First-principles data

r²SCAN gives SrCa6Zn2 (C2/m) an absolute value of the nuclear quadrupole coupling constant of zinc of 4.55 MHz and a highest nuclear quadrupole resonance frequency of zinc of 1.25 MHz. r²SCAN predicts that YbPd3B (Pm-3m) has a DOS(EF) (with SOC) of 1.36 per eV per atom. r²SCAN gives the 119Sn Mössbauer effect in Pt₄SnSb₃ (#25) a Sn IS vs. CaSnO₃ or SnO₂ of 1.79 mm/s, a QS(Sn) of -0.56 mm/s, a tin electric field gradient (Vzz) of 6.73 ×10²¹ V/m² and an electric field gradient asymmetry η at the tin nucleus of 0.07. r²SCAN gives Mg₃CuGa₃ (#12) a formation enthalpy of -0.2 eV per atom. r²SCAN gives Th₂AlH₄ (#140) a hyperbolic spectral bandwidth Δ(ħω) of 0.00 eV and an avg. Im ε_inter for λ from 800 to 2500 nm of 27. r²SCAN predicts that ordered ScPtSb₀.₅As₀.₅ (#6) has a formation enthalpy of -1.3 eV per atom. r²SCAN gives Zr2Fe2Al (Cmmm) a 44 component of the elastic stiffness tensor in Voigt notation of 67.5 GPa, a 55 component of the elastic stiffness tensor in Voigt notation of 81.1 GPa and a 66 component of the elastic stiffness tensor in Voigt notation of 89.8 GPa. r²SCAN predicts that ordered SrPd₂Sn₀.₅Ge₁.₅ (#115) has a ħω_p of 4.85 eV, a root mean square (RMS) electron velocity on the Fermi surface of 6.44 ×10⁵ m/s, a ρ·λ of 13.8 ×10⁻¹⁶ Ω m², a minimum plasma frequency of 2.81 eV, a maximum plasma frequency of 5.60 eV and a ρλ product along the best axis of 10.2 ×10⁻¹⁶ Ω m². r2SCAN+U shifted to the HSE06 gap predicts that MnGaIrO6 (C2/c) has a computed offset of the absorption onset above the band gap of 0.01 eV, a photon energy at which the direct absorption coefficient reaches 10 μm⁻¹ of 1.52 eV, a direct optical absorption coefficient α at λ = 589 nm of 60 per μm and a limiting efficiency of a 0.5-micrometre-thick solar cell based on the direct absorption spectrum of 32.6 %. r²SCAN gives Ti₃Fe₂Cu (#123) (remark: metallic, and in good metals electrons carry most of the heat) a K/G of 2.09, a longitudinal sound velocity vL of 5.67 km/s, a transverse speed of sound of 3.06 km/s, a Debye velocity of 3.42 km/s, a Debye temperature θD of 425 K and a minimum lattice thermal conductivity of 1.1 W/mK. r²SCAN predicts that Hf₃TaZn₂ (#123) has a DOS(EF) (with SOC) of 0.72 per eV per atom and a cohesive energy per atom with spin-orbit coupling (SOC) of 4.88 eV per atom. r²SCAN predicts that Ti₂Bi₃Sb (#42) has a per-atom electron population of the occupied Sb(5s) states of 1.7, a barycentre of the filled part of the Sb 5s band referenced to the Fermi energy of -9.40 eV, a per-atom electron population of the occupied Sb(5p) states of 3.5 and a barycentre of the filled part of the Sb 5p band referenced to the Fermi energy of -3.06 eV. r²SCAN gives NaNpN₂ (#12) an absolute local spin moment on Np including SOC of 1.56 Bohr magnetons. r²SCAN predicts that MgNbAu2 (P4/mmm) has a DOS(EF) (with SOC) of 0.68 per eV per atom. r²SCAN gives Sc2Zn3Al (P63/mmc) an interband part of Im ε(ω) at a photon energy of 0.5 eV of 87, an interband part of Im ε(ω) at a photon energy of 0.75 eV of 58, an interband part of Im ε(ω) at a photon energy of 1 eV of 32, an interband part of Im ε(ω) at a photon energy of 1.25 eV of 29, an interband part of Im ε(ω) at a photon energy of 1.5 eV of 22 and an interband part of Im ε(ω) at a photon energy of 2 eV of 16. r2SCAN+U predicts that NiPtO₄ (#65) has a mean atoms-in-molecules (AIM) charge on Ni of 1.48 e, a mean atoms-in-molecules (AIM) charge on Pt of 1.95 e and a mean atoms-in-molecules (AIM) charge on O of -0.86 e. r²SCAN predicts that BaIn3Sn (Imm2) has a hyperbolic spectral bandwidth Δ(ħω) of 0.18 eV and an avg. Im ε_inter for λ from 800 to 2500 nm of 29. r²SCAN gives RhPd₂Cu₅ (#139) a D(EF) of 0.61 per eV per atom. r²SCAN predicts that BaSr₂Ga₂Al₃ (#194) has an absolute value of the nuclear quadrupole coupling constant of strontium of 0.537 MHz, a highest nuclear quadrupole resonance frequency of strontium of 0.090 MHz, a gallium electric field gradient (Vzz) of -3.12 ×10²¹ V/m², an electric field gradient asymmetry η at the gallium nucleus of 0.00, an absolute value of the nuclear quadrupole coupling constant of gallium of 12.9 MHz and a highest nuclear quadrupole resonance frequency of gallium of 6.44 MHz. r²SCAN predicts that Ta₄Sb (#87) has a Ta 5d partial density of states at the Fermi level per eV per Ta atom of 0.72, a Sb 5s partial density of states at the Fermi level per eV per Sb atom of 0.030 and a Sb 5p partial density of states at the Fermi level per eV per Sb atom of 0.058. r2SCAN+rVV10 gives C₆H₆BrCdNO₃ (#2) a per-atom electron population of the occupied C(2p) states of 2.6, an occupied C 2p band centre relative to the VBM of -4.72 eV, a per-atom electron population of the occupied O(2p) states of 4.9, an occupied O 2p band centre relative to the VBM of -3.10 eV, a per-atom electron population of the occupied Br(4p) states of 5.6 and an occupied Br 4p band centre relative to the VBM of -1.02 eV. r²SCAN predicts that RbTbP₄O₁₂ (#14) has an energy offset between the first and second valence bands of 0.00 eV. r²SCAN predicts that CaMgAg (#12) has a calcium electric field gradient (Vzz) of 0.76 ×10²¹ V/m², an electric field gradient asymmetry η at the calcium nucleus of 0.15, an absolute value of the nuclear quadrupole coupling constant of calcium of 0.748 MHz, a highest nuclear quadrupole resonance frequency of calcium of 0.160 MHz, a magnesium electric field gradient (Vzz) of -0.51 ×10²¹ V/m² and an electric field gradient asymmetry η at the magnesium nucleus of 0.59. r2SCAN+U gives Sr₃TiV₂O₉ (#5) an electron density-of-states effective mass of 2.2 mₑ, a CB effective density of states at 300 K of 8e+19 cm⁻³, a spacing of the two lowest conduction bands in the spin channel of the CBM of 0.55 eV, a hole effective mass mp* of 2.9 mₑ, an effective hole mass for density of states calculations of 4.3 mₑ and an effective DOS Nv (T = 300 K) of 2.2e+20 cm⁻³. r2SCAN+U gives Cr₅O₂(PO₄)₂ (#2) a phosphorus electric field gradient (Vzz) of 2.97 ×10²¹ V/m² and an electric field gradient asymmetry η at the phosphorus nucleus of 0.87. r²SCAN gives Sc₂Pd₃Zn₂ (#12) a scandium electric field gradient (Vzz) of 3.30 ×10²¹ V/m², an electric field gradient asymmetry η at the scandium nucleus of 0.25, an absolute value of the nuclear quadrupole coupling constant of scandium of 17.5 MHz, a highest nuclear quadrupole resonance frequency of scandium of 3.74 MHz, a zinc electric field gradient (Vzz) of -4.89 ×10²¹ V/m² and an electric field gradient asymmetry η at the zinc nucleus of 0.82. r²SCAN predicts that CaPdTe (#186) has a Ca 3d partial density of states at the Fermi level per eV per Ca atom of 0.001, a Pd 4d partial density of states at the Fermi level per eV per Pd atom of 0.003, a Te 5s partial density of states at the Fermi level per eV per Te atom of 0.001 and a Te 5p partial density of states at the Fermi level per eV per Te atom of 0.005. r2SCAN+rVV10 gives CaInSn₂Te₄ (#10) (remark: metallic, and in good metals electrons carry most of the heat) a K/G of 2.17, a longitudinal sound velocity vL of 3.50 km/s, a transverse speed of sound of 1.87 km/s, a Debye velocity of 2.09 km/s, a Debye temperature θD of 197 K and a minimum lattice thermal conductivity of 0.40 W/mK. r²SCAN gives YTaN₂ (#194) a mean atoms-in-molecules (AIM) charge on Y of 1.85 e, a mean atoms-in-molecules (AIM) charge on Ta of 1.83 e and a mean atoms-in-molecules (AIM) charge on N of -1.84 e. r²SCAN gives Ta₂RuPd₆ (#12) a small-sphere absorption in water over the 400–700 nm range of 10 μm²/μm³ and a small-sphere absorption in water over the 700–1350 nm range of 3.8 μm²/μm³. r2SCAN+rVV10 predicts that La₆GeAs₂S₃ (#12) has a formation enthalpy of -2.0 eV per atom. r²SCAN gives Ba₂Ga₂Al₃ (#12) an interband part of Im ε(ω) at a photon energy of 0.5 eV of 27, an interband part of Im ε(ω) at a photon energy of 0.75 eV of 22, an interband part of Im ε(ω) at a photon energy of 1 eV of 19, an interband part of Im ε(ω) at a photon energy of 1.25 eV of 17, an interband part of Im ε(ω) at a photon energy of 1.5 eV of 20 and an interband part of Im ε(ω) at a photon energy of 2 eV of 20.